Calculated properties

1. rhombohedral Fe3Li3NbO8 in R-3m, +1.5% uniaxial strain along [0001]: PET-OMat-S (machine-learned potential) energy relative to the unstrained structure 0.937 meV per atom, stress along the uniaxial loading direction (positive for tension) 1.871 GPa
2. cadmium telluride, -1% uniaxial strain along [111]: PBEsol energy relative to the unstrained structure 0.640 meV per atom, stress along the uniaxial loading direction (positive for tension) -0.502 GPa
3. trigonal AlGa2N3 in P3m1, +1% biaxial strain in the (0001) plane: PET-MAD-S 1.6 (machine-learned potential) energy relative to the unstrained structure 3.192 meV per atom, average of the two in-plane principal stresses (tension taken as positive) 4.551 GPa
4. α-silicon nitride in P31c, +1.5% biaxial strain in the (0001) plane: PBEsol energy relative to the unstrained structure 6.810 meV per atom, average of the two in-plane principal stresses (tension taken as positive) 6.986 GPa
5. rhombohedral Al2GaInO6 in R3, -2% uniaxial strain along [0001]: r2SCAN+D3(BJ) energy relative to the unstrained structure 3.808 meV per atom, stress along the uniaxial loading direction (positive for tension) -6.286 GPa
6. GeSe, sheet, -0.8% biaxial strain in its plane: PBEsol energy relative to the unstrained structure 1.316 meV per atom, mean in-plane stress (σxx + σyy)/2 (negative in compression) -0.604 N/m
7. tetragonal Co6NbTa in P4/mmm, +0.75% shear strain between [110] and [001]: PBE energy relative to the unstrained structure 0.357 meV per atom, tangential stress 1.260 GPa
8. hexagonal N3TaW2 in P-6m2, -1% uniaxial strain along [0001]: CHGNet 0.3.0 (machine-learned potential) energy relative to the unstrained structure 1.141 meV per atom, stress along the uniaxial loading direction (positive for tension) -3.281 GPa
9. trigonal CGe3 in P3m1, +4.5% shear strain between [1-100] and [0001]: PET-MAD-S 1.6 (machine-learned potential) energy relative to the unstrained structure 5.964 meV per atom, tangential stress 2.508 GPa
10. orthorhombic silica in Cmcm, +1% biaxial strain in the (100) plane, other dimensions held: PET-OMAD-S (machine-learned potential) energy relative to the unstrained structure 3.099 meV per atom, average of the two in-plane principal stresses (tension taken as positive) 2.658 GPa
11. trigonal SSeZr in P3m1, -2.4% uniaxial strain along [11-20]: GFN1-xTB (tight binding) (remark: doubtful: it relaxed to a cell whose proportions differ from the given one's by over 8%) energy relative to the unstrained structure 3.020 meV per atom, stress along the uniaxial loading direction (positive for tension) -1.768 GPa
12. fluorite-type CoSi2 in Fm-3m, -1.5% biaxial strain in the (110) plane: PET-MAD-S 1.6 (machine-learned potential) energy relative to the unstrained structure 5.500 meV per atom, average of the two in-plane principal stresses (tension taken as positive) -4.907 GPa
13. tetragonal tungsten trioxide in P4/nmm, +1.5% uniaxial strain along [001]: PW91 energy relative to the unstrained structure 1.197 meV per atom, stress along the uniaxial loading direction (positive for tension) 1.694 GPa
14. tetragonal AlGaP2 in P-4m2, +1.5% biaxial strain in the (001) plane, other dimensions held: PBE energy relative to the unstrained structure 5.029 meV per atom, average of the two in-plane principal stresses (tension taken as positive) 2.576 GPa
15. Cs2PtI6 in Fm-3m, +2.4% biaxial strain in the (001) plane: SevenNet-l3i5+D3(BJ) (machine-learned potential) energy relative to the unstrained structure 1.727 meV per atom, average of the two in-plane principal stresses (tension taken as positive) 0.270 GPa
16. Ti2SSe3, sheet, -0.75% uniaxial strain in its plane, at right angles to a shortest lattice vector: PET-OMAD-S (machine-learned potential) energy relative to the unstrained structure 0.336 meV per atom, uniaxial stress (tension positive) -0.431 N/m
17. NiCuAl2 in P4/mmm, -4.5% biaxial strain in the (110) plane: MACE-MPA-0 (machine-learned potential) energy relative to the unstrained structure 51.16 meV per atom, average of the two in-plane principal stresses (tension taken as positive) -16.06 GPa
18. monoclinic Al4Ti3W9 in C2, +1.6% biaxial strain in the (001) plane, other dimensions held: EAM (force field) energy relative to the unstrained structure 15.04 meV per atom, average of the two in-plane principal stresses (tension taken as positive) 8.574 GPa
19. orthorhombic NbO8TaV2 in Imm2, -0.8% uniaxial strain along [010]: PET-OMat-S (machine-learned potential) energy relative to the unstrained structure 0.903 meV per atom, stress along the uniaxial loading direction (positive for tension) -3.058 GPa
20. beta1-NiZn in P4/mmm, +1.5% uniaxial strain along [100]: PET-OMat-S (machine-learned potential) energy relative to the unstrained structure 0.825 meV per atom, stress along the uniaxial loading direction (positive for tension) 1.409 GPa
21. GeTiO4 in P-3m1, +0.75% uniaxial strain along [11-20]: rigid-ion Morse (force field) energy relative to the unstrained structure 0.327 meV per atom, stress along the uniaxial loading direction (positive for tension) 0.621 GPa
22. orthorhombic AlCsO4Si in Pna2_1, +2.4% shear strain between [010] and [001]: PBEsol energy relative to the unstrained structure 1.302 meV per atom, tangential stress 1.070 GPa
23. orthorhombic O10Ti5V in Amm2, +3% biaxial strain in the (001) plane, other dimensions held: PBEsol (remark: doubtful) energy relative to the unstrained structure 24.96 meV per atom
24. hcp rhenium, +2% biaxial strain in the (11-20) plane: PET-OMat-S (machine-learned potential) energy relative to the unstrained structure 20.72 meV per atom, average of the two in-plane principal stresses (tension taken as positive) 11.17 GPa
25. trigonal MoNbSSe3 in P3m1, -3% biaxial strain in the (0001) plane: r2SCAN+rVV10 (remark: doubtful: it includes the strain energy of another functional's geometry) energy relative to the unstrained structure 49.94 meV per atom
26. orthorhombic CoMnP in Pnma, -0.5% biaxial strain in the (100) plane: PET-OMat-S (machine-learned potential) energy relative to the unstrained structure 0.624 meV per atom, average of the two in-plane principal stresses (tension taken as positive) -1.792 GPa
27. monoclinic GeSi2 in Cm, -0.8% uniaxial strain along [010]: PET-OMat-S (machine-learned potential) energy relative to the unstrained structure 0.557 meV per atom, stress along the uniaxial loading direction (positive for tension) -0.964 GPa
28. monoclinic O6Ti2Zr in C2, -0.75% biaxial strain in the (100) plane: rigid-ion Morse (force field) (remark: doubtful) energy relative to the unstrained structure 0.189 meV per atom, average of the two in-plane principal stresses (tension taken as positive) -0.079 GPa
29. NbS2Te2Zr, freestanding sheet, -2.4% biaxial strain in its plane: MACE-MPA-0 (machine-learned potential) energy relative to the unstrained structure 10.56 meV per atom, mean in-plane stress (σxx + σyy)/2 (negative in compression) -1.985 N/m
30. Mo2S2SeTe in P3m1, +3% biaxial strain in the (0001) plane: LDA energy relative to the unstrained structure 25.59 meV per atom, average of the two in-plane principal stresses (tension taken as positive) 6.798 GPa
31. monoclinic PdPtTe4 in P2_1/c, +1.2% uniaxial strain along [001]: r2SCAN energy relative to the unstrained structure 0.749 meV per atom, stress along the uniaxial loading direction (positive for tension) 0.790 GPa
32. platinum ditelluride, freestanding sheet, +4% biaxial strain in its plane: revPBE energy relative to the unstrained structure 34.88 meV per atom, mean in-plane stress (σxx + σyy)/2 (negative in compression) 2.839 N/m